| Compound | Symmetry | System | Theory | Remark | Result |
|---|---|---|---|---|---|
| Hf0.5Zr0.5O2 in the tetragonal P42/nmc phase with 12.5% scandium and 12.5% niobium substitution on the cation sublattice | - | 0 GPa, Hf12Zr12Sc4Nb4O64 quasirandom supercell, single configuration | PBEsol | the same calculation in r2SCAN+rVV10 missed its lab check | average low-frequency dielectric constant at constant strain 56.2; lowest eigenvalue of the clamped static dielectric tensor 20.5; middle eigenvalue of the static dielectric tensor at fixed strain 56.9; highest principal component of the static clamped-strain permittivity 91.0 |
| SiN:H (amorphous, H content 20 at.%, model Si44N62H26) | - | one H2 molecule, one cell, at the bottleneck, ring composition Si10N10, d(center–nearest atom, pristine glass) = 1.68 Å, contact d_min = 1.94 Å (H···H) | r2SCAN+rVV10 | not checked against measurements; the glass is a bond-switching model | overall permeation barrier along the optimal minimum-energy path (MEP) through the glass, referenced to the isolated gas species 0.45 eV; migration energy E_m (deepest site to the peak of the lowest-barrier path across the glass) 0.61 eV; zero-point energy correction to the permeation barrier 0.12 eV |
| the gas-phase reaction [CaI2]2 → 2 CaI2 | - | - | CCSD(T)//PBE0-D3(BJ) | not checked against measurements | reaction enthalpy for dissociation at 298 K 197.1 kJ/mol |
| Al-terminated θ-CuAl2(100) under a thin melt-quenched Al2O3 layer | - | 115 Å² surface cell, crystal cut with its topmost layer 1.09 Å above the adjacent (Al) layer, covered by 52 atoms/nm², mean of 2 samples | r2SCAN | not checked against measurements; a learned potential made the layer; the bare face reconstructs in this cell | k∥-conserving fraction of electron reflection 0.45; interband reflection fraction for electrons 0.44 |
| cubic yttrium oxide | - | B substituting for O (B(O)) | DD-RSH-CAM | - | nearest-neighbour B–O distance, charge state +5 1.47 Å; off-centre displacement of the B atom at charge +5 2.36 Å; nearest-neighbour B–O distance, charge state +4 1.48 Å; off-centre displacement of the B atom at charge +4 2.77 Å; nearest-neighbour B–O distance, charge state +3 1.38 Å; off-centre displacement of the B atom at charge +3 2.25 Å |
| hydroxyl-covered (0001) face of alpha-Al2O3 bearing 15.3 bridged OH groups per square nanometre | - | C atom (in C13H17HfO; bonded to 3 H and C; C-C 1.49 Å) of the adsorbed product of the step O-H* + Hf(MeCp)2Me(OMe) → O-Hf(MeCp)2(OMe)* + CH4, θ = 0.73 nm⁻² | PBEsol ΔSCF on r2SCAN+rVV10 geometries | its lab check passed, but had no case like this; the product may have lower forms | carbon 1s ionisation energy referred to the adsorbate-free surface's vacuum level after calibration against a single measured line 288.51 eV |
| amorphous indium-gallium oxide (3:1 In:Ga) | - | In atom (bonded to 6 O; 2.92 Å from the defect) at interstitial H (charge +1; as a hydroxyl; nearest metals In at 2.6 Å, In at 2.7 Å, In at 2.8 Å, In at 2.9 Å and In at 3.0 Å) | LAK on r2SCAN geometries | such values missed their lab check, which had only other elements; a learned potential made the glass; includes a lasting rearrangement of the glass | ¹¹⁵In C_Q -116 MHz |
| oxidation of the Ga–As bond in the GaAs cluster model GaCl2(H2O)-AsH2 by Br2 in aqueous solution | - | reactants plus 3 explicit H2O, etchant conc. 1 M, multistep oxidative route | r2SCAN-D4/SMD//B3LYP-D4 | this method missed its lab check; includes the metal's uptake of water; the metal may hold too few waters | relative Gibbs energy of the pre-reactive complex (25 °C, separated reactants as zero) 0.6 kJ/mol; Gibbs energy of the first transition state relative to the separated reactants (As-Br forms and Br-Br breaks, 25 °C) 11.0 kJ/mol; Gibbs energy of the first intermediate relative to the separated reactants (with the bond whole and no new group other than water on the metal after the oxidant has split, 25 °C) -119.9 kJ/mol; Gibbs energy of the second transition state relative to the separated reactants (As-O forms, As-Br breaks and H transfer, 25 °C) -27.5 kJ/mol; Gibbs energy of the second intermediate relative to the separated reactants (with the bond whole and no new group other than water on the metal after the oxidant has split, 25 °C) -131.3 kJ/mol; Gibbs energy of the third intermediate relative to the separated reactants (with the bond whole and no new group other than water on the metal after the oxidant has split, 25 °C) -138.4 kJ/mol |
| ZnInGaO4 | R3m | Cd on In's site | r2SCAN | - | QTAIM charge of the Cd atom with the defect in the -1 charge state 1.30 e |
| wurtzite Ga0.75Sc0.25N with Lu on 16.7% of the cation sites | - | stress-free, one quasi-random Ga28Sc12Lu8N48 cell | HSE06 | not checked against measurements | a-axis length 3.377 Å; unit-cell edge c 5.209 Å |
| titanium aluminide | P4/mmm | S at a vacancy trap on the Ti sublattice, S coordination: 4 Ti + 8 Al, incl. E_f of the Ti vacancy, μ_S from S2(g), μ_Ti from elemental Ti | r2SCAN | not checked against measurements; run without spin, though r2SCAN would give the crystal moments | energy of solution ΔE_sol (ZPE not included) -0.31 eV; solution energy E_sol including zero-point energy -0.30 eV |
| rearranged bare (0001) surface of β-Si3N4 after chlorine replaces 2.0 nitrogen atoms per square nanometer in a ratio of 3 Cl to one N | - | lateral cell area of 1.50 nm² | r2SCAN+rVV10 | a rebuilt layer, which a real surface needn't reach | mean Bader charge of added Cl bonded to 1 Si -0.78 e; mean Cl-Si bond length for added chlorine bonded to 1 Si 2.027 Å |
| hydroxylated MgO(111) with 13.1 bridging OH/nm², plus 4.4 adsorbed HF/nm² | - | removal of one surface atom as MgF2(g), lateral cell area of 0.92 nm² | HSE06//r2SCAN+rVV10 | not checked against measurements; a rebuilt layer, which a real surface needn't reach; an upper bound | energy of removal at the most favourable site found, using surface ligands where any are needed 7.00 eV |
| CHCCC(ads) → CHC(ads) + C2(ads) on Mo(110) | - | - | r2SCAN+rVV10//rev-vdW-DF2 | the same calculation in rev-vdW-DF2 missed its lab check | activation energy (E_a) relative to the adsorbed reactant state 0.61 eV |
| reaction Ru(tmm)(CO)3* → Ru(CH2C(CH)CH2)(CO)3* + H* on Ru(0001) precovered with 3.1 tmm per nm² | - | 1.59 nm² cell, tmm: trimethylenemethane | RPBE//rev-vdW-DF2 | - | apparent activation barrier, referenced to the gas-phase reactant 3.89 eV |
| the gas-phase dissociative ionization e⁻ + Si(iPr)F2 → Si(iPr)F⁺ + F + 2 e⁻ | - | - | r2SCAN-D4//ωB97X-D3(BJ) | not checked against measurements | thermodynamic threshold energy at 0 K 13.47 eV |
| otherwise H-passivated (11-20) surface of 4H-SiC | - | band of the bend of SiH bonded to three C (the highest in wavenumber of 3 such; one mode per cell) at the reacting site after the step SiH4(g) → SiH3* + H* (at two bonded surface atoms (bare Si and bare C)), lateral cell size 1.1 nm² | rev-vdW-DF2 | not checked against measurements; the product may have lower forms | infrared intensity per cell for polarization perpendicular to the surface 61 km/mol |
| gas-phase reaction Hf(SiH3)Cl3 → HfCl3 + SiH3 | - | - | r2SCAN-D4//PBE0-D3(BJ) | not checked against measurements | DH_298 (bond dissociation enthalpy) 240.5 kJ/mol |
| V_O–2H complex near the a-Al2O3/bixbyite In2O3(001) interface | - | 0.1 angstroms inside the Al2O3 (amorphous) from interface 1 | HSE06 | one site in one model; this method missed its lab check | isotropic H-1 hyperfine coupling constant of the atom with the largest spin density, charge state +1 825.7 MHz |
| Ag3Sn | Pmmn | slip on (201) with slip vector [010], interplanar spacing at the slip plane 1.70 Å, lattice parameters b < c < a | PBEsol on r2SCAN geometries | not checked against measurements | unstable stacking energy, atoms relaxed only perpendicular to the fault plane 864 mJ/m² |
| amorphous In-Ga-Zn oxide (In:Ga:Zn = 3:1:2) | - | O atom (bonded to 2 In and 2 Zn at 2.02 to 2.39 Å), defect-free, quenched sample 5 | HSE06 on r2SCAN geometries | such values missed their lab check; a learned potential made the glass | ¹⁷O C_Q 4.54 MHz |
| abstraction reaction GeH4 + OH → GeH3 + H2O in the gas phase | - | - | r2SCAN-D4//ωB97X-D3(BJ) | - | reaction enthalpy ΔH_r (298 K) -131.8 kJ/mol |
| amorphous 1:2:1 indium-gallium-zinc oxide | - | Zn atom (bonded to 4 O; 3.94 Å from the defect) at an O vacancy holding two H (charge 0; as two H on metals; the missing O was bonded to 1 Ga and 3 Zn; nearest metals Zn at 1.7 Å, Zn at 1.9 Å, Zn at 1.9 Å, Ga at 2.4 Å and In at 3.5 Å) | r2SCAN | such values missed their lab check; a learned potential made the glass; includes a lasting rearrangement of the glass | ⁶⁷Zn C_Q -21.1 MHz; η_Q 0.84 |
| amorphous gallium-zinc oxide (5:1 Ga:Zn) | - | O atom (bonded to 2 Ga and 1 Zn at 1.83 to 2.07 Å), pristine, quenched model 2 | LAK on r2SCAN geometries | such values missed their lab check; a learned potential made the glass | ¹⁷O C_Q 4.75 MHz |
| LaPt2Ge2 | P2_1/c | r2SCAN-optimized geometry with lattice parameters b < c < a | HSE06 + Boltzmann transport with a constant mean free path | the same calculation in r2SCAN missed its lab check; so anisotropic that a polycrystal's value can lie far from the mean | apparent Hall density at T = 295 K based on the magnitude of the average R_H 9.71 ×10²² cm⁻³; Hall mobility at 295 K divided by the mean free path in nm 0.300 cm² V⁻¹ s⁻¹ |
| polar Pca2₁ phase of ZrO2 with 6.25 cat.% Al and 6.25 cat.% Ta | - | 0 GPa, Zr28Al2Ta2O64 quasirandom supercell, single configuration | r2SCAN+rVV10 | - | mean Born effective charge on Al atoms 3.47 e; mean Born effective charge on Zr atoms 5.35 e; mean Born effective charge on Ta atoms 6.24 e; mean Born effective charge on O atoms -2.65 e |
| rearranged bare (010) surface of β-Ga2O3 after fluorine replaces 5.1 oxygen atoms per square nanometer in a ratio of 2 F to one O | - | reaction O(surface) + F2(g) → 2 F(surface) + 1/2 O2(g), lateral cell area of 1.37 nm² | r2SCAN+rVV10 | not checked against measurements; a rebuilt layer, which a real surface needn't reach | average ΔE of reaction over the coverage range from zero to the present coverage -5.47 eV |
| thermal ALD of RhSi on Si-terminated MnP-type RhSi(011) (axes b < a < c) from RhCp(CO)2, then SiH4, then H2 | - | doses: 10 Pa for 2 s then 100 Pa for 10 s then 100 Pa for 10 s, with 5 s purges | a mean-field microkinetic model on r2SCAN+rVV10//rev-vdW-DF2 (worse than guessing on published processes) | this model missed its lab check; the model has no sink for the precursor's carbon, so any that stays limits growth; no growth of RhSi, with solid SiC favoured; that may be false, as this functional puts deposition too far uphill | net GPC (Rh, 100 °C) 0.00 atoms/nm²; net GPC (Si, 100 °C) 0.00 atoms/nm²; net GPC (Rh, 300 °C) 0.091 atoms/nm²; net GPC (Si, 300 °C) 0.12 atoms/nm² |
| gold | Fm-3m | Fe replacing Au at the coherent twin interface with (111) twin plane | r2SCAN | an electronic state is unsure | Bader charge on Fe at the site closest to the fault plane 0.88 e; d_NN(Fe), site closest to fault plane 2.855 Å; Bader charge of Fe far from the fault 0.88 e; shortest bond length of Fe in the bulk-like region away from the fault 2.855 Å; ΔV_rel at a site remote from the fault plane -3.5 Å³ |
| SiFN(CH3)2 adsorbed on Ru/Si-terminated CsCl-type RuSi(110) | - | - | RPBE//rev-vdW-DF2 | the same calculation in rev-vdW-DF2 missed its lab check | formation energy with respect to gaseous CH4, NH3, SiH4, HF and H2 0.39 eV |
| electron-induced heterolytic cleavage of gas-phase CI into the C cation and the I anion | - | - | ωB97M-V//ωB97X-D3(BJ) | not checked against measurements | thermodynamic threshold energy at 0 K 10.93 eV |
| cyclopentadienyl (Cp) adlayer on Ni(111) | - | simulation cell of 1.32 nm² in the surface plane | rev-vdW-DF2 | - | Φ(θ = 0.8 nm⁻²) 4.64 eV; Bader net charge per adsorbed species (mean) at 0.8/nm² -0.27 e; Φ(θ = 1.5 nm⁻²) 4.16 eV; Bader net charge per adsorbed species (mean) at 1.5/nm² -0.33 e; Φ(θ = 2.3 nm⁻²) 3.79 eV; Bader net charge per adsorbed species (mean) at 2.3/nm² -0.38 e |